Calculated properties

compound & system & method & remark & result \\
\hline
clean Cu(111) & ordered monolayer of the sulfonic acid C10H5F17O3S (R-SO3H → RSO3* + ½ H2, R = 1H,1H,2H,2H-perfluorodecyl), 2.6 molecules per nm², 1 per cell & BEEF-vdW on rev-vdW-DF2 geometries & this kind of calculation missed its lab check; such changes were mostly too negative & overlayer-induced change in work function ΔW -0.12 eV \\
unmodified WO$_3$(001) in the monoclinic phase & ordered monolayer of the alcohol C12H26O (R-OH → RO* + H*, R = dodecyl, H* on a surface anion), 3.69 molecules per nm², 2 per cell & r²SCAN+rVV10 on rev-vdW-DF2 geometries & this kind of calculation missed its lab check; such changes were mostly too negative; protons moved, so the layer isn't quite the equation's product & ΔWF upon coating (vacuum-level offset, band bending not included) -2.00 eV \\
clean W(110) & ordered monolayer of the alkyne C12H5F17 (R-C≡CH → RCC* + ½ H2, R = 1H,1H,2H,2H-perfluorodecyl), 2.83 molecules per nm², 1 per cell & BEEF-vdW on rev-vdW-DF2 geometries & this kind of calculation missed its lab check; such changes were mostly too negative & overlayer-induced change in work function ΔW 0.43 eV \\
α-cristobalite SiO$_2$(101) surface with 4.9 single silanol groups per nm² & ordered monolayer of the aminosilane C14H16F17NSi (O-H* + R-SiMe2(NMe2) → O-SiMe2R* + HNMe2, R = 1H,1H,2H,2H-perfluorodecyl), 2.45 molecules per nm², 2 per cell & optB88-vdW on rev-vdW-DF2 geometries & this kind of calculation missed its lab check; such changes were mostly too negative & ΔWF upon coating (vacuum-level offset, band bending not included) -0.08 eV \\
Ge(100)-(2×1):H with one H per dimer Ge & ordered monolayer of the alkene C10H20 (Ge-H* + R-CH=CH2 → Ge-CH2CH2R*, R = octyl), 3.13 molecules per nm², 1 per cell & r²SCAN+rVV10 on rev-vdW-DF2 geometries & this kind of calculation missed its lab check; such changes were mostly too negative & ΔWF upon coating (vacuum-level offset, band bending not included) -0.67 eV \\
bare TiN(100) surface & ordered monolayer of the phosphonic acid C10H6F17O3P (R-PO(OH)2 → RPO3* + H2, R = 1H,1H,2H,2H-perfluorodecyl), 3.2 molecules per nm², 2 per cell & optB88-vdW on rev-vdW-DF2 geometries & this kind of calculation missed its lab check; such changes were mostly too negative; noisy by about 0.05 eV & overlayer-induced change in work function ΔW 2.80 eV \\
clean Mo(110) & ordered monolayer of the alkyne C8H6 (R-C≡CH → RCC* + ½ H2, R = phenyl), 4.09 molecules per nm², 2 per cell & optB88-vdW on rev-vdW-DF2 geometries & this kind of calculation missed its lab check; such changes were mostly too negative; noisy by about 0.05 eV & overlayer-induced change in work function ΔW -0.73 eV \\
Si(111) surface whose outermost atoms are each bonded to one terminal H & ordered monolayer of the alkyne C14H26 (Si-H* + R-C≡CH → Si-CH=CHR*, R = dodecyl), 5.21 molecules per nm², 2 per cell & optB88-vdW on rev-vdW-DF2 geometries & this kind of calculation missed its lab check; such changes were mostly too negative & ΔWF upon coating (vacuum-level offset, band bending not included) -1.13 eV \\
clean Ag(111) & ordered monolayer of the thiol C4H10S (R-SH → RS* + ½ H2, R = butyl), 3.97 molecules per nm², 2 per cell & optB88-vdW on rev-vdW-DF2 geometries & this kind of calculation missed its lab check; without the metal adatoms that real thiolates bind; such changes were mostly too negative; noisy by about 0.05 eV & overlayer-induced change in work function ΔW -0.54 eV \\
clean Au(111) & ordered monolayer of the thiol C12H26S (R-SH → RS* + ½ H2, R = dodecyl), 5.49 molecules per nm², 2 per cell & BEEF-vdW on rev-vdW-DF2 geometries & this kind of calculation missed its lab check; without the metal adatoms that real thiolates bind; such changes were mostly too negative; without the herringbone reconstruction & overlayer-induced change in work function ΔW -0.88 eV \\
clean Ir(111) & ordered monolayer of the phosphonic acid C12H27O3P (R-PO(OH)2 → RPO3H* + ½ H2, R = dodecyl), 4.49 molecules per nm², 2 per cell & BEEF-vdW on rev-vdW-DF2 geometries & this kind of calculation missed its lab check; such changes were mostly too negative & overlayer-induced change in work function ΔW -2.49 eV \\
unmodified HfO$_2$(001) in the monoclinic phase & ordered monolayer of the amine C12H27N (R-NH2 → RNH2*, R = dodecyl), 3.79 molecules per nm², 1 per cell & rev-vdW-DF2 & this kind of calculation missed its lab check; such changes were mostly too negative & ΔWF upon coating (vacuum-level offset, band bending not included) -2.49 eV \\
β-Si3N4(0001) with 6.0 OH and 6.0 NH per nm² & ordered monolayer of the silanetriol C2H8O3Si (O-H* + R-Si(OH)3 → O-Si(OH)2R* + H2O, R = ethyl), 2 molecules per nm², 1 per cell & BEEF-vdW on rev-vdW-DF2 geometries & this kind of calculation missed its lab check; such changes were mostly too negative; the silanes aren't cross-linked & ΔWF upon coating (vacuum-level offset, band bending not included) -0.80 eV \\
bare (0001) surface of α-Al$_2$O$_3$ & ordered monolayer of the carboxylic acid C13H26O2 (R-COOH → RCOO* + H*, R = dodecyl, H* on a surface anion), 5.11 molecules per nm², 1 per cell & BEEF-vdW on rev-vdW-DF2 geometries & this kind of calculation missed its lab check; such changes were mostly too negative & ΔWF upon coating (vacuum-level offset, band bending not included) -0.37 eV \\
clean Co(0001) & ordered monolayer of the alkyne C10H18 (R-C≡CH → RCC* + ½ H2, R = octyl), 3.81 molecules per nm², 1 per cell & rev-vdW-DF2 & this kind of calculation missed its lab check; such changes were mostly too negative & overlayer-induced change in work function ΔW -1.24 eV \\
unmodified ZrO$_2$(-111) in the monoclinic phase & ordered monolayer of the phosphonic acid C10H6F17O3P (R-PO(OH)2 → RPO3H* + H*, R = 1H,1H,2H,2H-perfluorodecyl, H* on a surface anion), 3.38 molecules per nm², 3 per cell & rev-vdW-DF2 & this kind of calculation missed its lab check; such changes were mostly too negative; protons moved, so the layer isn't quite the equation's product & ΔWF upon coating (vacuum-level offset, band bending not included) 0.46 eV \\
clean Ta(110) & ordered monolayer of the thiol C4H10S (R-SH → RS* + ½ H2, R = butyl), 4.35 molecules per nm², 1 per cell & r²SCAN+rVV10 on rev-vdW-DF2 geometries & this kind of calculation missed its lab check; such changes were mostly too negative & overlayer-induced change in work function ΔW -2.60 eV \\
bare Cu$_2$O(111) surface & ordered monolayer of the thiol C11H24OS (R-SH → RS* + H*, R = 11-hydroxyundecyl, H* on a surface anion), 4.84 molecules per nm², 3 per cell & BEEF-vdW on rev-vdW-DF2 geometries & this kind of calculation missed its lab check; such changes were mostly too negative; a non-stoichiometric surface may be more stable; the molecules pull a cation off the surface, and may etch it & ΔWF upon coating (vacuum-level offset, band bending not included) -0.47 eV \\
clean Ru(0001) & ordered monolayer of the thiol C8H18S (R-SH → RS* + ½ H2, R = octyl), 4.54 molecules per nm², 2 per cell & optB88-vdW on rev-vdW-DF2 geometries & this kind of calculation missed its lab check; such changes were mostly too negative; noisy by about 0.05 eV & overlayer-induced change in work function ΔW -1.59 eV \\
bare wurtzite ZnO(10-10) & ordered monolayer of the phosphonic acid C8H19O3P (R-PO(OH)2 → RPO3H* + H*, R = octyl, H* on a surface anion), 3.98 molecules per nm², 2 per cell & BEEF-vdW on rev-vdW-DF2 geometries & this kind of calculation missed its lab check; such changes were mostly too negative; a proton has passed between the heads, so the equation gives their average form & ΔWF upon coating (vacuum-level offset, band bending not included) -0.15 eV \\